Calculations on BaBiO2Cl (Cmcm) (+1% biaxial strain in the (001) plane) with PET-OMat-S (machine-learned potential) yield a ΔE vs. the undeformed cell of 1.060 meV atom⁻¹ and a mean in-plane stress σ∥ (positive = tensile) of 0.707 GPa.
Calculations on GeSiO4 (P21) (+3% uniaxial strain along [100]) with GGA-PBE yield an a of 5.232 Å, a cell parameter along the b axis of 5.115 Å, a c of 7.128 Å, a calculated density of 2.868 g/cm3, a ⟨dNN⟩ of 1.673 Å and a d_min(O–first shell) of 1.624 Å.
Calculations on PbZrO2Se (P4mm) (-1% biaxial strain in the (100) plane) with DFT-LDA yield a volume of 18.6 Å^3/atom.
With MACE-MPA-0 (machine-learned potential), we obtain for PbSrHfSnO6 (Pmmm) an E_f of -2.52 eV/atom.
Calculations on Ge2SbGaTe5 (P3m1) (P3m1 order with 10% unlike pairs) with rev-vdW-DF2 yield a volume of 28.6 Å^3/atom.
Calculations on RbCuSe (F-43m) with SevenNet-l3i5 (machine-learned potential) yield a frequency of the lowest Γ-point optical mode (negative values denote imaginary frequencies) of -61.55 cm⁻¹.
With r²SCAN, we obtain for HfNbB4 (P6/mmm) an E_f of -0.91 eV/atom.
With GGA-PBEsol, we obtain for H4PF (P63mc) a conduction-band effective mass of 0.62 m0.
Calculations on ReMoO6 (P4/nmm) (-4.5% biaxial strain in the (001) plane) with GGA-PBE yield a volume of 15.7 Å^3/atom.
With PBE+D3(BJ), we obtain for TiReS3Se (P3m1) an E_f of -0.76 eV/atom.
Calculations on VNiGeSi (Pm) with SevenNet-0 (machine-learned potential) yield a volume of 13.9 Å^3/atom.
Calculations on Al3NSb2 (P3m1) (-1.2% biaxial strain in the (0001) plane) with r2SCAN+rVV10 yield a DOS(EF) of 0.183 states/eV per atom.